Simulation summary

Cr₂MoO₈ in Cmm2, #35; r2SCAN+U+rVV10; K/μ 2.01; speed of sound (longitudinal) 5.65 km/s; shear sound velocity 3.09 km/s; average sound velocity 3.45 km/s; Debye temperature T_D 436 K; minimum lattice thermal conductivity κ_min 1.2 W m⁻¹ K⁻¹
SrCa₂Ga₃ in Cmmm, #65; r2SCAN; plasma energy 5.69 eV; root-mean-square Fermi velocity 8.32 ×10⁵ m/s; ρ_0λ product 13.0 ×10⁻¹⁶ Ω m²; ω_p,min 5.48 eV; maximum Drude plasma frequency 5.89 eV; product of resistivity and electron mean free path along the most favourable axis 12.5 ×10⁻¹⁶ Ω m²
K₂Ir(IO₃)₆ in R3̄, #148; r2SCAN; average partial charge on potassium by Bader partitioning 0.89 e; average partial charge on iridium by Bader partitioning 1.91 e; average partial charge on iodine by Bader partitioning 2.67 e; average partial charge on oxygen by Bader partitioning -1.09 e
Ca₂LaBiO₆ in P2₁/c, #14; HSE06; calculated band gap E_g 3.58 eV
Sr₂MgCu₆Zn in C2/m, #12; r2SCAN; average volume of strontium atoms by Bader partitioning 21.0 Å3; average volume of magnesium atoms by Bader partitioning 9.4 Å3; average volume of copper atoms by Bader partitioning 21.1 Å3; average volume of zinc atoms by Bader partitioning 20.0 Å3
Cs₂NaNpCl₆ in I4/m, #87; r2SCAN+rVV10; formation enthalpy -2.41 eV per atom; vs expt.: Cs2NaNpCl6 (Fm-3m): formation enthalpy -2217.2 kJ/mol (298.15 K)
La2RhIrP2O2 in P-4m2; r2SCAN; Ir 5d orbital occupancy per atom 7.7; occupied Ir 5d band centre relative to E_F -4.23 eV; P 3p orbital occupancy per atom 3.5; occupied P 3p band centre relative to E_F -5.00 eV; O 2p orbital occupancy per atom 4.6; occupied O 2p band centre relative to E_F -4.35 eV
Ba₄P₂O in I4/mmm, #139; r2SCAN+rVV10; Ba 5p orbital occupancy per atom 5.9; band center ε_5p − E_VBM of occupied Ba states -13.07 eV; P 3p orbital occupancy per atom 4.8; band center ε_3p − E_VBM of occupied P states -0.82 eV; O 2p orbital occupancy per atom 5.3; band center ε_2p − E_VBM of occupied O states -2.76 eV